Relaxed structures from a DFT study of a Ga vacancy near the interface of pseudomorphic Al0.25Ga0.75N on GaN(0001)

They can include metastable forms and reference structures, such as a clean host or a free molecule. Learned potentials proposed many of the starting structures, and made any amorphous part.

A periodic cell (Al40Ga279N320, charge -3), relaxed in HSE06:
639
Lattice="12.7344 11.0283 0 -12.7344 11.0283 0 0 0 25.7721" pbc="T T T"
N -0.002 1.841 0.717
N -4.779 4.593 0.718
N -1.593 4.593 0.718
N 1.584 4.594 0.717
N 4.766 4.597 0.721
N -6.369 7.349 0.673
N -3.186 7.351 0.718
N -0.004 7.35 0.674
N 3.177 7.357 0.716
N 6.357 7.359 0.673
N -11.142 10.108 0.716
N -7.964 10.104 0.717
N -4.775 10.102 0.717
N -1.595 10.104 0.717
N 1.591 10.109 0.716
N 4.769 10.112 0.716
N 7.959 10.111 0.714
N 11.14 10.111 0.715
N -9.554 12.865 0.671
N -6.371 12.858 0.721
N -3.184 12.855 0.674
N -0.001 12.868 0.714
N 3.182 12.867 0.672
N 6.366 12.87 0.716
N 9.549 12.868 0.672
N -4.78 15.622 0.667
N -1.584 15.625 0.715
N 1.591 15.622 0.716
N 4.777 15.622 0.718
N -3.179 18.388 0.715
N 0.002 18.383 0.67
N 3.183 18.381 0.717
Ga -3.186 3.67 1.336
Ga -0.002 3.676 1.347
Ga 3.182 3.671 1.331
Ga -4.782 6.435 1.336
Ga -1.589 6.435 1.336
Ga 1.586 6.435 1.333
Ga 4.778 6.437 1.329
Ga -9.553 9.189 1.346
Ga -6.369 9.184 1.333
Ga -3.185 9.19 1.346
Ga -0.002 9.184 1.333
Ga 3.182 9.191 1.345
Ga 6.365 9.184 1.329
Ga 9.549 9.188 1.341
Ga -11.138 11.95 1.332
Ga -7.965 11.949 1.331
Ga -4.772 11.948 1.329
Ga -1.599 11.95 1.33
Ga 7.962 11.948 1.333
Ga 11.137 11.949 1.333
Ga 1.593 11.951 1.332
Ga 4.768 11.95 1.333
Ga -6.358 14.71 1.313
Ga -3.197 14.705 1.296
Ga -0.005 14.705 1.342
Ga 3.181 14.699 1.334
Ga 6.365 14.703 1.349
Ga -4.782 17.451 1.296
Ga -1.59 17.464 1.325
Ga 1.584 17.463 1.332
Ga 4.778 17.463 1.335
Ga -0.002 20.213 1.331
N -3.186 3.674 3.297
N -0.003 3.676 3.304
N 3.179 3.672 3.295
N -4.779 6.433 3.297
N -1.592 6.433 3.297
N 1.587 6.434 3.295
N 4.773 6.436 3.293
N -9.553 9.189 3.303
N -6.369 9.186 3.295
N -3.185 9.188 3.303
N -0.001 9.187 3.295
N 3.182 9.191 3.303
N 6.365 9.191 3.293
N 9.549 9.193 3.3
N -11.144 11.948 3.295
N -7.965 11.946 3.294
N -4.775 11.945 3.293
N -1.593 11.946 3.293
N 1.593 11.948 3.294
N 4.772 11.95 3.295
N 11.139 11.949 3.295
N 7.959 11.95 3.295
N -6.369 14.704 3.286
N -3.186 14.702 3.276
N 0.001 14.703 3.301
N 3.183 14.702 3.296
N 6.366 14.705 3.305
N -4.779 17.462 3.276
N -1.59 17.464 3.291
N 1.589 17.462 3.294
N 4.776 17.462 3.296
N -0.001 20.217 3.293
Ga -0.002 1.837 3.928
Ga -4.776 4.595 3.931
Ga -1.594 4.595 3.931
Ga 1.592 4.595 3.928
Ga 4.776 4.594 3.916
Ga -6.369 7.352 3.933
Ga -3.185 7.351 3.93
Ga -0.001 7.352 3.932
Ga 3.183 7.351 3.926
Ga 6.369 7.35 3.919
Ga -11.146 10.109 3.927
Ga -7.96 10.11 3.927
Ga -4.778 10.11 3.927
Ga -1.593 10.11 3.927
Ga 1.589 10.11 3.928
Ga 4.775 10.109 3.926
Ga 7.957 10.109 3.925
Ga 11.141 10.109 3.926
Ga -9.553 12.866 3.93
Ga -6.368 12.869 3.916
Ga -3.185 12.87 3.919
Ga -0.002 12.865 3.925
Ga 3.182 12.866 3.932
Ga 6.366 12.865 3.929
Ga 9.549 12.866 3.933
Ga -4.776 15.624 3.908
Ga -1.598 15.622 3.915
Ga 1.59 15.624 3.927
Ga 4.773 15.623 3.93
Ga -3.189 18.377 3.914
Ga -0.003 18.38 3.928
Ga 3.181 18.379 3.928
N -0.002 1.838 5.887
N -4.776 4.595 5.889
N -1.594 4.595 5.889
N 1.59 4.595 5.886
N 4.773 4.595 5.878
N -6.368 7.351 5.89
N -3.185 7.35 5.888
N -0.002 7.352 5.889
N 3.181 7.353 5.885
N 6.366 7.353 5.879
N -11.144 10.109 5.886
N -7.96 10.108 5.886
N -4.777 10.107 5.885
N -1.593 10.108 5.886
N 1.59 10.11 5.886
N 4.774 10.111 5.885
N 7.957 10.111 5.884
N 11.142 10.11 5.885
N -9.553 12.866 5.887
N -6.369 12.866 5.878
N -3.184 12.866 5.88
N 0 12.865 5.884
N 3.183 12.867 5.889
N 6.366 12.866 5.888
N 9.549 12.867 5.89
N -4.776 15.624 5.873
N -1.593 15.623 5.877
N 1.592 15.624 5.885
N 4.774 15.623 5.889
N -3.185 18.381 5.877
N 0 18.381 5.886
N 3.183 18.38 5.887
Ga -3.185 3.676 6.526
Ga -0.001 3.676 6.524
Ga 3.184 3.677 6.518
Ga -4.776 6.433 6.526
Ga -1.593 6.433 6.525
Ga 1.591 6.433 6.522
Ga 4.775 6.432 6.515
Ga -9.552 9.19 6.523
Ga -6.369 9.191 6.522
Ga -3.185 9.191 6.522
Ga -0.001 9.191 6.523
Ga 3.182 9.19 6.521
Ga 6.366 9.189 6.518
Ga 9.549 9.189 6.518
Ga -11.144 11.947 6.523
Ga -7.959 11.948 6.518
Ga -4.777 11.949 6.515
Ga -1.594 11.948 6.518
Ga 1.59 11.947 6.522
Ga 4.774 11.947 6.524
Ga 7.957 11.946 6.524
Ga 11.142 11.946 6.524
Ga -6.367 14.705 6.512
Ga -3.186 14.706 6.512
Ga -0.003 14.705 6.517
Ga 3.181 14.705 6.524
Ga 6.366 14.704 6.525
Ga -4.776 17.46 6.512
Ga -1.595 17.461 6.514
Ga 1.59 17.461 6.522
Ga 4.773 17.461 6.525
Ga -0.001 20.219 6.521
N -3.185 3.676 8.481
N -0.002 3.676 8.481
N 3.182 3.677 8.472
N -4.776 6.433 8.48
N -1.593 6.433 8.48
N 1.59 6.433 8.476
N 4.774 6.434 8.469
N -9.552 9.19 8.479
N -6.369 9.189 8.476
N -3.184 9.189 8.479
N -0.001 9.19 8.477
N 3.182 9.191 8.478
N 6.366 9.192 8.472
N 9.55 9.191 8.474
N -11.145 11.947 8.477
N -7.96 11.946 8.472
N -4.777 11.946 8.47
N -1.592 11.947 8.472
N 1.591 11.947 8.476
N 4.775 11.948 8.478
N 7.958 11.948 8.478
N 11.142 11.948 8.478
N -6.368 14.704 8.468
N -3.184 14.705 8.466
N 0 14.705 8.474
N 3.183 14.705 8.478
N 6.366 14.704 8.483
N -4.776 17.462 8.466
N -1.593 17.462 8.469
N 1.592 17.461 8.476
N 4.774 17.461 8.479
N -0.001 20.22 8.476
Ga 0 1.836 9.12
Ga -4.775 4.596 9.121
Ga -1.593 4.596 9.121
Ga 1.593 4.596 9.117
Ga 4.775 4.596 9.111
Ga -6.369 7.353 9.117
Ga -3.184 7.352 9.12
Ga 0 7.353 9.117
Ga 3.183 7.351 9.115
Ga 6.367 7.351 9.108
Ga -11.145 10.11 9.119
Ga -7.959 10.111 9.117
Ga -4.778 10.111 9.115
Ga -1.592 10.111 9.117
Ga 1.59 10.11 9.119
Ga 4.776 10.109 9.117
Ga 7.957 10.109 9.116
Ga 11.142 10.109 9.117
Ga -9.551 12.867 9.112
Ga -6.368 12.867 9.111
Ga -3.185 12.868 9.108
Ga -0.002 12.866 9.115
Ga 3.182 12.866 9.117
Ga 6.366 12.864 9.12
Ga 9.55 12.865 9.118
Ga -4.775 15.625 9.108
Ga -1.595 15.624 9.111
Ga 1.59 15.624 9.117
Ga 4.772 15.624 9.12
Ga -3.185 18.378 9.111
Ga -0.002 18.38 9.112
Ga 3.182 18.38 9.119
N 0 1.835 11.073
N -4.774 4.596 11.075
N -1.595 4.596 11.074
N 1.593 4.597 11.069
N 4.772 4.597 11.061
N -3.184 7.349 11.073
N -6.368 7.352 11.068
N -0.001 7.352 11.067
N 3.181 7.351 11.066
N 6.367 7.354 11.055
N -11.145 10.112 11.072
N -7.957 10.11 11.069
N -4.779 10.109 11.066
N -1.59 10.11 11.069
N 1.588 10.111 11.072
N 4.776 10.111 11.069
N 7.956 10.111 11.067
N 11.145 10.111 11.069
N -9.552 12.866 11.06
N -6.368 12.864 11.061
N -3.183 12.867 11.055
N 0 12.864 11.066
N 3.182 12.866 11.067
N 6.366 12.863 11.074
N 9.55 12.866 11.069
N -4.773 15.626 11.056
N -1.595 15.625 11.061
N 1.594 15.625 11.069
N 4.772 15.624 11.074
N -3.184 18.379 11.061
N 0.001 18.382 11.06
N 3.183 18.378 11.072
Ga -3.184 3.673 11.719
Ga 0.002 3.676 11.707
Ga 3.186 3.674 11.714
Ga -4.778 6.435 11.718
Ga -1.59 6.435 11.718
Ga 1.591 6.434 11.717
Ga 4.778 6.435 11.709
Ga -9.551 9.192 11.706
Ga -6.368 9.191 11.717
Ga -3.185 9.193 11.705
Ga -0.002 9.189 11.718
Ga 3.183 9.19 11.705
Ga 6.367 9.186 11.714
Ga 9.549 9.188 11.703
Ga -11.138 11.95 11.718
Ga 1.59 11.95 11.718
Ga 4.771 11.947 11.719
Ga 7.96 11.945 11.719
Ga 11.141 11.947 11.718
Ga -7.96 11.951 11.714
Ga -4.773 11.95 11.709
Ga -1.596 11.951 11.714
Ga -6.365 14.707 11.7
Ga -3.186 14.704 11.713
Ga -0.004 14.705 11.703
Ga 3.18 14.702 11.718
Ga 6.366 14.703 11.707
Ga -4.778 17.461 11.713
Ga -1.592 17.462 11.712
Ga 1.587 17.463 11.716
Ga 4.776 17.463 11.718
Ga -0.001 20.216 11.716
N 0.001 3.677 13.649
N -9.55 9.191 13.649
N -3.184 9.19 13.647
N 3.182 9.192 13.647
N 9.55 9.192 13.641
N -6.366 14.706 13.632
N -0.001 14.704 13.64
N -3.184 3.64 13.675
N 3.182 3.641 13.663
N -4.806 6.45 13.674
N -1.562 6.45 13.673
N 1.561 6.451 13.671
N 4.803 6.455 13.654
N -6.368 9.156 13.671
N -0.002 9.156 13.672
N 6.366 9.158 13.664
N -11.11 11.966 13.673
N -7.991 11.965 13.663
N -4.744 11.962 13.654
N -1.622 11.964 13.664
N 1.619 11.966 13.673
N 4.743 11.965 13.673
N 7.989 11.964 13.674
N 11.113 11.965 13.673
N -3.184 14.67 13.655
N 3.182 14.67 13.672
N 6.366 14.704 13.651
N -4.806 17.48 13.656
N -1.559 17.481 13.656
N 1.562 17.48 13.669
N 4.805 17.479 13.673
N 0.001 20.185 13.67
Ga 0.003 1.84 14.299
Ga -4.778 4.594 14.297
Ga -1.588 4.593 14.297
Ga 1.597 4.593 14.301
Ga 4.782 4.598 14.292
Al 6.368 7.348 14.28
Al -6.368 7.355 14.282
Ga -3.183 7.357 14.297
Al 0.002 7.353 14.283
Ga 3.189 7.353 14.299
Ga -11.141 10.11 14.299
Ga -7.96 10.116 14.301
Ga -4.774 10.116 14.299
Ga -1.596 10.114 14.3
Ga 1.593 10.109 14.298
Ga 4.775 10.104 14.301
Ga 7.96 10.1 14.302
Ga 11.137 10.104 14.299
Al -9.544 12.871 14.287
Ga -6.363 12.873 14.292
Al -3.187 12.871 14.28
Ga -0.008 12.873 14.302
Al 3.18 12.866 14.283
Ga 6.366 12.865 14.298
Al 9.551 12.863 14.284
Ga -4.776 15.624 14.315
Ga -1.598 15.625 14.3
Ga 1.582 15.622 14.298
Ga 4.774 15.622 14.297
Ga -3.186 18.377 14.3
Al -0.005 18.379 14.282
Ga 3.181 18.384 14.297
N -3.189 12.855 16.15
N 0.003 1.875 16.249
N -4.806 4.576 16.249
N -1.563 4.576 16.249
N 1.563 4.578 16.248
N 4.798 4.592 16.219
N -6.367 7.35 16.173
N -3.184 7.384 16.248
N -0.002 7.351 16.172
N 3.177 7.392 16.246
N 6.354 7.356 16.15
N -11.109 10.095 16.249
N -7.988 10.093 16.248
N -4.745 10.085 16.246
N -1.624 10.09 16.247
N 1.618 10.095 16.249
N 4.742 10.094 16.248
N 7.988 10.088 16.25
N 11.114 10.094 16.246
N -9.543 12.871 16.175
N -6.36 12.889 16.219
N -0.007 12.904 16.25
N 3.18 12.868 16.173
N 6.366 12.9 16.25
N 9.55 12.865 16.174
N -4.808 15.607 16.237
N -1.555 15.617 16.226
N 1.562 15.607 16.245
N 4.806 15.605 16.248
N -3.172 18.418 16.226
N 0.006 18.386 16.169
N 3.185 18.415 16.248
Ga -3.183 3.664 16.856
Al 0.006 3.678 16.854
Ga 3.209 3.677 16.878
Ga -4.784 6.438 16.856
Ga -1.583 6.437 16.857
Ga 1.589 6.436 16.858
Ga 4.795 6.435 16.86
Al -9.547 9.194 16.853
Ga -6.367 9.188 16.858
Al -3.185 9.193 16.853
Ga -0.005 9.184 16.858
Al 3.182 9.191 16.854
Ga 6.367 9.158 16.872
Al 9.549 9.173 16.865
Ga 4.763 11.948 16.858
Ga 7.966 11.94 16.86
Ga 11.139 11.948 16.859
Ga -11.122 11.958 16.86
Ga -7.946 11.969 16.878
Ga -4.766 11.966 16.86
Ga -1.621 11.966 16.872
Ga 1.588 11.957 16.861
Al -6.364 14.707 16.892
Ga -3.201 14.704 16.924
Al -0.019 14.713 16.865
Ga 3.176 14.698 16.858
Al 6.366 14.701 16.852
Ga -4.785 17.449 16.924
Ga -1.595 17.461 16.859
Ga 1.578 17.466 16.857
Ga 4.781 17.466 16.856
Ga 0 20.209 16.858
N -0.013 3.682 18.743
N -9.552 9.178 18.743
N -3.187 9.176 18.744
N 3.172 9.197 18.744
N 9.581 9.232 18.746
N -6.553 14.598 18.667
N 0.046 14.711 18.745
N 6.37 14.704 18.742
N -3.188 3.639 18.812
N 3.144 3.647 18.822
N -4.809 6.445 18.812
N -1.563 6.449 18.813
N 1.553 6.454 18.812
N 4.796 6.465 18.809
N -6.366 9.141 18.812
N 0.003 9.137 18.811
N 6.33 9.2 18.819
N -8.003 11.926 18.822
N -4.739 11.95 18.809
N -1.606 11.912 18.819
N -11.109 11.967 18.814
N 1.622 11.967 18.814
N 4.732 11.984 18.811
N 7.991 11.97 18.813
N 11.119 11.982 18.813
N -2.993 14.548 18.753
N 3.196 14.673 18.812
N -1.547 17.489 18.806
N 1.565 17.484 18.812
N 4.81 17.478 18.812
N -4.816 17.708 18.753
N 0.009 20.187 18.813
Ga 0.008 1.853 19.414
Ga -4.783 4.588 19.415
Ga -1.588 4.589 19.415
Ga 1.583 4.592 19.416
Ga 4.837 4.582 19.408
Al 0.003 7.346 19.415
Al -6.367 7.352 19.414
Ga -3.187 7.359 19.416
Ga 3.192 7.356 19.413
Al 6.388 7.352 19.402
Ga -11.13 10.107 19.413
Ga -7.966 10.101 19.416
Ga -4.77 10.117 19.413
Ga -1.595 10.089 19.418
Ga 1.592 10.107 19.413
Ga 4.754 10.12 19.418
Ga 7.966 10.084 19.404
Ga 11.142 10.113 19.415
Al -9.533 12.876 19.408
Ga -6.349 12.927 19.408
Al -3.176 12.887 19.402
Ga -0.022 12.887 19.404
Al 3.175 12.874 19.413
Ga 6.366 12.869 19.413
Al 9.551 12.863 19.413
Ga -1.626 15.606 19.398
Ga 1.588 15.622 19.416
Ga 4.785 15.618 19.415
Ga -3.216 18.364 19.398
Al -0.009 18.378 19.412
Ga 3.18 18.386 19.415
N -6.367 7.347 21.306
N -0.003 7.348 21.308
N 6.354 7.369 21.307
N -3.178 12.848 21.307
N -9.551 12.866 21.307
N 3.181 12.871 21.306
N 9.55 12.868 21.305
N 0.005 18.385 21.306
N 0.001 1.879 21.377
N -4.809 4.575 21.376
N -1.564 4.575 21.377
N 1.549 4.579 21.381
N 4.795 4.581 21.384
N -3.186 7.384 21.377
N 3.177 7.394 21.378
N -11.107 10.092 21.376
N -7.993 10.08 21.38
N -4.744 10.083 21.378
N -1.623 10.077 21.382
N 1.619 10.092 21.376
N 4.732 10.102 21.381
N 7.99 10.095 21.373
N 11.117 10.101 21.379
N -6.37 12.891 21.384
N -0.001 12.903 21.374
N 6.365 12.905 21.375
N -1.544 15.61 21.373
N 1.568 15.607 21.38
N 4.811 15.604 21.377
N -3.172 18.432 21.373
N 3.185 18.415 21.377
N -4.812 15.604 21.66
Ga -3.212 14.715 21.917
Ga -4.781 17.434 21.917
Ga -3.185 3.665 21.974
Al 0 3.678 21.977
Ga 3.191 3.674 21.965
Ga -4.784 6.436 21.975
Ga -1.585 6.437 21.975
Ga 1.588 6.437 21.973
Ga 4.794 6.433 21.965
Al -9.55 9.189 21.976
Ga -6.366 9.184 21.972
Al -3.187 9.19 21.975
Ga -0.002 9.179 21.975
Al 3.181 9.19 21.974
Ga 6.365 9.176 21.966
Al 9.551 9.184 21.965
Ga 7.965 11.945 21.968
Ga -11.129 11.955 21.97
Ga -7.957 11.954 21.965
Ga -4.768 11.965 21.965
Ga -1.608 11.954 21.966
Ga 1.591 11.955 21.968
Ga 4.763 11.953 21.974
Ga 11.138 11.953 21.973
Al -6.347 14.717 21.964
Al -0.009 14.709 21.966
Ga 3.181 14.698 21.975
Al 6.366 14.702 21.976
Ga -1.599 17.459 21.959
Ga 1.578 17.466 21.972
Ga 4.781 17.466 21.974
Ga -0.001 20.209 21.97
N -3.187 3.637 23.936
N 3.167 3.634 23.936
N -0.008 3.677 23.875
N -4.811 6.45 23.936
N -1.56 6.451 23.937
N 1.554 6.453 23.937
N 4.804 6.456 23.939
N -6.369 9.145 23.936
N 0 9.146 23.938
N -9.555 9.185 23.874
N -3.185 9.184 23.875
N 3.179 9.193 23.874
N 6.36 9.164 23.935
N 9.554 9.203 23.869
N -11.113 11.965 23.935
N -8.004 11.953 23.936
N -4.743 11.961 23.939
N -1.62 11.954 23.936
N 1.627 11.967 23.934
N 4.739 11.973 23.936
N 7.992 11.971 23.933
N 11.107 11.973 23.936
N -3.148 14.641 23.949
N -6.417 14.676 23.9
N 0.011 14.702 23.87
N 3.187 14.666 23.937
N 6.367 14.705 23.873
N -4.812 17.526 23.949
N -1.555 17.484 23.933
N 1.558 17.481 23.936
N 4.809 17.479 23.936
N 0 20.18 23.935
Ga -4.781 15.621 24.394
Ga -0.001 1.843 24.529
Ga -4.782 4.592 24.532
Ga -1.59 4.592 24.532
Ga 1.585 4.592 24.527
Ga 4.771 4.59 24.528
Al -6.369 7.352 24.541
Ga -3.185 7.357 24.532
Al 0 7.35 24.541
Ga 3.186 7.356 24.526
Al 6.37 7.356 24.533
Ga -11.141 10.106 24.528
Ga -7.966 10.104 24.527
Ga -4.773 10.11 24.527
Ga -1.596 10.105 24.528
Ga 1.594 10.108 24.528
Ga 4.769 10.109 24.527
Ga 7.962 10.104 24.523
Ga 11.136 10.108 24.526
Al -9.552 12.866 24.535
Ga -6.375 12.866 24.528
Al -3.18 12.867 24.534
Ga -0.004 12.872 24.523
Al 3.18 12.868 24.54
Ga 6.366 12.87 24.529
Al 9.549 12.865 24.539
Ga -1.593 15.616 24.517
Ga 1.585 15.62 24.527
Ga 4.778 15.62 24.531
Ga -3.191 18.385 24.517
Al -0.007 18.378 24.535
Ga 3.18 18.383 24.53
